{"compound": "LaPd₄Te₂", "space_group": "P4₂/mnm, #136", "method": "r2SCAN meta-GGA", "V/N [Å³/atom]": 20.3}
{"compound": "La₃Au₈Al₃", "space_group": "C2/m, #12", "method": "r2SCAN meta-GGA", "ξ_clean (r²SCAN) [nm]": 590, "defect-free London length λ_L with the r2SCAN functional [nm]": 70, "r2SCAN-calculated λ × mean-squared phonon energy [meV²]": 87, "logarithmic average phonon frequency ω_log in r2SCAN [meV]": 8.4}
{"compound": "(301)-oriented Cu₈Al surface", "space_group": "I4/mmm, #139", "method": "r2SCAN meta-GGA", "surface energy γ [J m⁻²]": 1.53}
{"compound": "AgGe₂Te₃", "space_group": "C2/m, #12", "method": "r²SCAN+rVV10", "bulk elastic modulus [GPa]": 35}
{"compound": "HfZr₂N₄", "space_group": "Pnma, #62", "method": "HSE06 hybrid DFT", "calculated direct gap E_g^dir [eV]": 0.57}
{"compound": "SrSeO4", "space_group": "P21/c", "method": "r2SCAN meta-GGA", "magnetic moment per atom [Bohr magnetons per atom]": 0.00}
{"compound": "Ba₂TaO₄", "space_group": "I4/mmm, #139", "method": "r2SCAN meta-GGA", "magnetic moment per atom [Bohr magnetons per atom]": 0.00}
{"compound": "xanthiosite (Ni₃(AsO₄)₂)", "system": "gap: own, wavelength: 589, thickness: 50", "method": "r²SCAN+U with independent particles and r²SCAN+U's gap", "polarization anisotropy of the absorption onset [eV]": 0.22, "abs. coeff. (589 nm) [per μm]": 0.00, "theoretical maximum solar cell efficiency for a film 50 nm thick [%]": 0.0, "independent-particle electronic dielectric constant": 3.96, "Abbe number": 23.5}
{"compound": "TiVC₂", "space_group": "R3̄m, #166", "system": "wavelength: 633, thickness: 10", "method": "DFT (PBEsol)", "minimum ħω_p over polarizations [eV]": 4.70, "ω_p,mid/ω_p,max (principal values)": 0.96, "optical reflectance for 633 nm light [%]": 46, "plasmonic quality factor −ε_1/ε_2 at 633 nm": 0.00, "color coordinate L*": 76, "CIE a*": -1}
{"compound": "CuPdS2", "space_group": "Pmna", "method": "r2SCAN meta-GGA", "magnetic moment per atom [Bohr magnetons per atom]": 0.00}
{"compound": "BaGe₂O₅", "space_group": "Cmce, #64", "method": "HSE06 hybrid DFT", "calculated direct gap E_g^dir [eV]": 3.91}
{"compound": "Ba₂CdS₃", "space_group": "Pnma, #62", "method": "r²SCAN+rVV10", "magnetic moment per atom [Bohr magnetons per atom]": 0.00}